Task: estimate the PBEsol result for AlCa3O (#221).
Answer: crystal density 2.48 g/cm³, ΔE vs. competing phases 14 meV/atom and DOS at the Fermi level 0.76 per eV per atom

Task: estimate the r²SCAN result for Ga30Au4PtY5 (#83).
Answer: crystal density 7.70 g/cm³, ΔE vs. competing phases 42 meV/atom, cohesive energy E_c 3.50 eV per atom and DOS at the Fermi level 0.25 per eV per atom

Task: estimate the r²SCAN result for Hg3CuPd5 (#107).
Answer: crystal density 13.54 g/cm³, cohesive energy E_c 2.98 eV per atom and DOS at the Fermi level 0.408 per eV per atom

Q: What does r²SCAN give for BeSiO3 (#72)?
A: The crystal density is 2.69 g/cm³, the ΔE vs. competing phases is 28 meV/atom and the cohesive energy E_c is 6.38 eV per atom.

Q: What does r²SCAN give for MoVCuO6 (#5)?
A: The crystal density is 5.20 g/cm³, the ΔE vs. competing phases is 36 meV/atom and the cohesive energy E_c is 5.43 eV per atom.

Task: estimate the r²SCAN result for Os2Pa (#20) (NSP calculation).
Answer: crystal density 18.95 g/cm³, cohesive energy E_c 7.85 eV per atom and DOS at the Fermi level 1.16 per eV per atom

Q: What does r²SCAN+U give for CuTmO2 (#166)?
A: The crystal density is 7.53 g/cm³ and the ΔE vs. competing phases is 20 meV/atom.

Task: estimate the r²SCAN result for Sr4GeSiB4O14 (#81).
Answer: crystal density 4.38 g/cm³, ΔE vs. competing phases 39 meV/atom and cohesive energy E_c 6.22 eV per atom

Q: What does r²SCAN give for SrCs3SiS4Br (#14)?
A: The crystal density is 3.51 g/cm³, the ΔE vs. competing phases is 17 meV/atom and the cohesive energy E_c is 3.85 eV per atom.

Q: What does r²SCAN give for Zr4Nb4C3N5 (P4mm)?
A: The crystal density is 7.50 g/cm³, the ΔE vs. competing phases is 42 meV/atom, the cohesive energy E_c is 7.29 eV per atom and the DOS at the Fermi level is 0.35 per eV per atom.

Task: estimate the r²SCAN result for Cu2ZnSiTe3S (Cm).
Answer: crystal density 5.46 g/cm³, ΔE vs. competing phases 48 meV/atom and cohesive energy E_c 3.27 eV per atom

Task: estimate the r²SCAN+U+rVV10 result for NiCdO3 (#148).
Answer: crystal density 6.77 g/cm³ and ΔE vs. competing phases 83 meV/atom

Task: estimate the r²SCAN+U result for Ag2Ni3Mn3FePtAs2O24P4 (#1).
Answer: crystal density 5.25 g/cm³ and ΔE vs. competing phases 24 meV/atom

Experiment gives HfN (Fm-3m) a density of 13840 kg/m³. Experiment gives HfN (cubic, Fm-3m) a cohesive energy of 7.57 eV per atom (atomization energy from thermochemical data at 298 K).
Q: What does r²SCAN give for hafnium(III) nitride (#194)?
A: The crystal density is 13.77 g/cm³, the ΔE vs. competing phases is 32 meV/atom, the cohesive energy E_c is 7.46 eV per atom and the DOS at the Fermi level is 0.27 per eV per atom.

Task: estimate the r²SCAN result for AlGa3Cu3 (#164).
Answer: crystal density 6.71 g/cm³, ΔE vs. competing phases 28 meV/atom, cohesive energy E_c 3.52 eV per atom and DOS at the Fermi level 0.27 per eV per atom

Q: What does r²SCAN give for GaNi8Co7 (#139)?
A: The crystal density is 9.17 g/cm³, the ΔE vs. competing phases is 41 meV/atom, the cohesive energy E_c is 4.62 eV per atom and the DOS at the Fermi level is 0.66 per eV per atom.

Q: What does r²SCAN+rVV10 give for Sr3Se8 (#14)?
A: The crystal density is 5.02 g/cm³, the ΔE vs. competing phases is 94 meV/atom and the cohesive energy E_c is 3.70 eV per atom.

Task: estimate the r²SCAN result for PbCu3Ti2O7 (P63/mcm).
Answer: crystal density 6.39 g/cm³, ΔE vs. competing phases 179 meV/atom, cohesive energy E_c 5.17 eV per atom and DOS at the Fermi level 0.23 per eV per atom

Task: estimate the r²SCAN+rVV10 result for InCd3 (#221).
Answer: crystal density 8.47 g/cm³, ΔE vs. competing phases 26 meV/atom, cohesive energy E_c 1.63 eV per atom and DOS at the Fermi level 0.30 per eV per atom

Q: What does r²SCAN give for Ga3CaNaP4 (#25)?
A: The crystal density is 3.55 g/cm³, the ΔE vs. competing phases is 93 meV/atom, the cohesive energy E_c is 3.42 eV per atom and the DOS at the Fermi level is 0.04 per eV per atom.

Q: What does r²SCAN give for Ru2LiSi (#225)?
A: The crystal density is 8.23 g/cm³, the ΔE vs. competing phases is 81 meV/atom, the cohesive energy E_c is 5.05 eV per atom and the DOS at the Fermi level is 0.89 per eV per atom.

Q: What does r²SCAN+D4 give for Ga4O11As2 (#1)?
A: The crystal density is 4.15 g/cm³.

Task: estimate the r²SCAN+U+rVV10 result for Rb6Mn2ZrO2F10 (I4/mmm).
Answer: crystal density 4.28 g/cm³ and ΔE vs. competing phases 16 meV/atom

Task: estimate the r²SCAN result for GaAl(BO3)2 (R-3).
Answer: crystal density 4.32 g/cm³, ΔE vs. competing phases -1 meV/atom and cohesive energy E_c 6.21 eV per atom